## (101) face of alpha-cristobalite SiO$_2$ carrying 4.9 hydroxyls per square nanometre as single silanols, C atom (in C12H33N4Ti; bonded to 2 H, N and C; C-N 1.46 Å, C-C 1.53 Å; one of 3 alike) of reacted Ti(NEtMe)4 (turned into C12H33N4Ti (with H from the slab, on O)), adsorbed at a surface density of 0.61 × 10¹⁴ per cm²
HSE06 ΔSCF on r2SCAN+rVV10 geometries results
remark: not checked against measurements; other products may be lower
core-level C 1s binding-energy shift (relative to C bonded to 2 H, N and C in gaseous Ti(NEtMe)4): 0.02 eV